r2SCANh predicts that Ge1 Hf1 O4 (Cmmm) (-1.2% biaxial strain in the (100) plane) has a strong optical absorption onset E_onset at 10 μm⁻¹ of 6.395 eV, an optical reflectivity at a wavelength of 589 nm of 11.18 %, a 589 nm refractive index of 2.004, an extinction coefficient κ (λ = 589 nm) of 0.000, a 193 nm refractive index of 2.479 and an extinction coefficient κ (λ = 193 nm) of 0.158.
M06-SX predicts that Pb2YNbO6 (C2/m) (on the lattice of Pb2LaNbO6) has a strong optical absorption onset E_onset at 10 μm⁻¹ of 4.554 eV, an optical reflectivity at a wavelength of 589 nm of 16.50 %, a 589 nm refractive index of 2.368, an extinction coefficient κ (λ = 589 nm) of 0.000, a 193 nm refractive index of 2.232 and an extinction coefficient κ (λ = 193 nm) of 1.467.
r²SCAN predicts that Br6 Cd1 Ti1 (R-3) has a strong optical absorption onset E_onset at 10 μm⁻¹ of 1.775 eV, an optical reflectivity at a wavelength of 589 nm of 34.20 %, a 589 nm refractive index of 2.885, an extinction coefficient κ (λ = 589 nm) of 1.563, a 193 nm refractive index of 1.274 and an extinction coefficient κ (λ = 193 nm) of 0.426.
GW (G0W0@r2SCAN) gives Hf3 O9 Pb2 Sn1 (Cmmm) (on the lattice of Pb2SnTi3O9) a strong optical absorption onset E_onset at 10 μm⁻¹ of 3.894 eV, an optical reflectivity at a wavelength of 589 nm of 19.38 %, a 589 nm refractive index of 2.573, an extinction coefficient κ (λ = 589 nm) of 0.000, a 193 nm refractive index of 2.531 and an extinction coefficient κ (λ = 193 nm) of 1.446.
LDA gives O8 Pb1 Sn3 (Pm) (-2% biaxial strain in the (001) plane) a strong optical absorption onset E_onset at 10 μm⁻¹ of 2.372 eV, an optical reflectivity at a wavelength of 589 nm of 18.83 %, a 589 nm refractive index of 2.472, an extinction coefficient κ (λ = 589 nm) of 0.355, a 193 nm refractive index of 2.183 and an extinction coefficient κ (λ = 193 nm) of 0.578.
DD-r2SCANH predicts that Ba4 Li1 O12 Ta3 (Im-3m) has a strong optical absorption onset E_onset at 10 μm⁻¹ of 5.428 eV, an optical reflectivity at a wavelength of 589 nm of 11.95 %, a 589 nm refractive index of 2.057, an extinction coefficient κ (λ = 589 nm) of 0.000, a 193 nm refractive index of 2.841 and an extinction coefficient κ (λ = 193 nm) of 0.596.
rev-vdW-DF2 predicts that 2H-WTe2 (-0.75% uniaxial strain along [11-20]) (remark: doubtful) has a strong optical absorption onset E_onset at 10 μm⁻¹ of 1.369 eV.
PBEsol gives C2 Mg1 (P4_2/mnm) (-0.8% biaxial strain in the (001) plane) a strong optical absorption onset E_onset at 10 μm⁻¹ of 4.505 eV, an optical reflectivity at a wavelength of 589 nm of 15.90 %, a 589 nm refractive index of 2.326, an extinction coefficient κ (λ = 589 nm) of 0.000, a 193 nm refractive index of 1.709 and an extinction coefficient κ (λ = 193 nm) of 2.068.
r²SCAN gives N6 Sr1 (P2_1/m) (+1.5% uniaxial strain along [100]) a strong optical absorption onset E_onset at 10 μm⁻¹ of 4.749 eV, an optical reflectivity at a wavelength of 589 nm of 11.63 %, a 589 nm refractive index of 2.035, an extinction coefficient κ (λ = 589 nm) of 0.000, a 193 nm refractive index of 1.050 and an extinction coefficient κ (λ = 193 nm) of 2.551.
r²SCAN predicts that Co1 H6 Rb3 (Fm-3m) (+2.4% biaxial strain in the (111) plane, other dimensions held) has a strong optical absorption onset E_onset at 10 μm⁻¹ of 4.307 eV, an optical reflectivity at a wavelength of 589 nm of 9.939 %, a 589 nm refractive index of 1.921, an extinction coefficient κ (λ = 589 nm) of 0.000, a 193 nm refractive index of 1.344 and an extinction coefficient κ (λ = 193 nm) of 0.839.
DSH predicts that F1 K3 S1 (Pm-3m) has a strong optical absorption onset E_onset at 10 μm⁻¹ of 5.265 eV, an optical reflectivity at a wavelength of 589 nm of 6.774 %, a 589 nm refractive index of 1.704, an extinction coefficient κ (λ = 589 nm) of 0.000, a 193 nm refractive index of 2.241 and an extinction coefficient κ (λ = 193 nm) of 0.581.
PBEsol gives Lu1 N4 O2 Sc1 Ta2 (Fmm2) a strong optical absorption onset E_onset at 10 μm⁻¹ of 1.935 eV, an optical reflectivity at a wavelength of 589 nm of 35.55 %, a 589 nm refractive index of 3.842, an extinction coefficient κ (λ = 589 nm) of 0.632, a 193 nm refractive index of 1.904 and an extinction coefficient κ (λ = 193 nm) of 1.659.
EV93 predicts that Pb1 S1 (Amm2) has a strong optical absorption onset E_onset at 10 μm⁻¹ of 1.991 eV, an optical reflectivity at a wavelength of 589 nm of 38.35 %, a 589 nm refractive index of 4.153, an extinction coefficient κ (λ = 589 nm) of 0.626, a 193 nm refractive index of 1.129 and an extinction coefficient κ (λ = 193 nm) of 1.958. When Pb1 S1 (Fm-3m) is measured, the refractive index is 3.91.
r²SCAN gives Ba3 Se4 Zn1 (R-3c) (+1.6% uniaxial strain along [0001]) a strong optical absorption onset E_onset at 10 μm⁻¹ of 3.361 eV, an optical reflectivity at a wavelength of 589 nm of 18.47 %, a 589 nm refractive index of 2.507, an extinction coefficient κ (λ = 589 nm) of 0.001, a 193 nm refractive index of 2.038 and an extinction coefficient κ (λ = 193 nm) of 2.010.
r²SCAN predicts that SrHfS3 (R-3) has a strong optical absorption onset E_onset at 10 μm⁻¹ of 3.046 eV, an optical reflectivity at a wavelength of 589 nm of 20.88 %, a 589 nm refractive index of 2.683, an extinction coefficient κ (λ = 589 nm) of 0.000, a 193 nm refractive index of 2.377 and an extinction coefficient κ (λ = 193 nm) of 1.521.
HSE06 predicts that Cs2 F6 Rh1 Tl1 (Fm-3m) has a strong optical absorption onset E_onset at 10 μm⁻¹ of 5.002 eV, an optical reflectivity at a wavelength of 589 nm of 6.438 %, a 589 nm refractive index of 1.680, an extinction coefficient κ (λ = 589 nm) of 0.000, a 193 nm refractive index of 1.456 and an extinction coefficient κ (λ = 193 nm) of 0.169.
HSE06 predicts that chalcopyrite AgAlSe2 (-1.6% uniaxial strain along [110]) has a strong optical absorption onset E_onset at 10 μm⁻¹ of 3.906 eV, an optical reflectivity at a wavelength of 589 nm of 18.41 %, a 589 nm refractive index of 2.503, an extinction coefficient κ (λ = 589 nm) of 0.000, a 193 nm refractive index of 2.478 and an extinction coefficient κ (λ = 193 nm) of 1.624. Measurements on unstrained AgAlSe2 (chalcopyrite, I-42d) find a refractive index of 2.47.
HSE06 gives Zn2Cd2S2SeTe (Ama2) a strong optical absorption onset E_onset at 10 μm⁻¹ of 3.287 eV, an optical reflectivity at a wavelength of 589 nm of 20.30 %, a 589 nm refractive index of 2.635, an extinction coefficient κ (λ = 589 nm) of 0.111, a 193 nm refractive index of 2.402 and an extinction coefficient κ (λ = 193 nm) of 2.120.
PBEsol predicts that Be1 Mg1 S4 Zn2 (I-42m) has a strong optical absorption onset E_onset at 10 μm⁻¹ of 3.953 eV, an optical reflectivity at a wavelength of 589 nm of 19.22 %, a 589 nm refractive index of 2.561, an extinction coefficient κ (λ = 589 nm) of 0.000, a 193 nm refractive index of 2.715 and an extinction coefficient κ (λ = 193 nm) of 2.194.
r²SCAN gives Be7 Cd1 S5 Se3 (P3m1) a strong optical absorption onset E_onset at 10 μm⁻¹ of 4.763 eV, an optical reflectivity at a wavelength of 589 nm of 17.77 %, a 589 nm refractive index of 2.458, an extinction coefficient κ (λ = 589 nm) of 0.000, a 193 nm refractive index of 3.807 and an extinction coefficient κ (λ = 193 nm) of 1.446.
HSE06 predicts that YScCO (P63mc) (on the lattice of YAlCO) has a strong optical absorption onset E_onset at 10 μm⁻¹ of 2.706 eV, an optical reflectivity at a wavelength of 589 nm of 25.08 %, a 589 nm refractive index of 3.006, an extinction coefficient κ (λ = 589 nm) of 0.000, a 193 nm refractive index of 2.096 and an extinction coefficient κ (λ = 193 nm) of 0.746.
r²SCAN predicts that Ag2 Ba1 Se3 Sn1 Te1 (P1) (-3% biaxial strain in the (001) plane, other dimensions held) has a strong optical absorption onset E_onset at 10 μm⁻¹ of 2.061 eV, an optical reflectivity at a wavelength of 589 nm of 30.30 %, a 589 nm refractive index of 3.366, an extinction coefficient κ (λ = 589 nm) of 0.504, a 193 nm refractive index of 1.802 and an extinction coefficient κ (λ = 193 nm) of 1.974.
HSE06 predicts that pyrite-type ZnO2 (+1% uniaxial strain along [110]) has a strong optical absorption onset E_onset at 10 μm⁻¹ of 4.773 eV, an optical reflectivity at a wavelength of 589 nm of 8.929 %, a 589 nm refractive index of 1.852, an extinction coefficient κ (λ = 589 nm) of 0.000, a 193 nm refractive index of 2.017 and an extinction coefficient κ (λ = 193 nm) of 0.247.
HSE06 gives Ag1 F4 Sc1 (P4/mmm) a strong optical absorption onset E_onset at 10 μm⁻¹ of 6.391 eV, an optical reflectivity at a wavelength of 589 nm of 4.816 %, a 589 nm refractive index of 1.562, an extinction coefficient κ (λ = 589 nm) of 0.000, a 193 nm refractive index of 1.849 and an extinction coefficient κ (λ = 193 nm) of 0.165.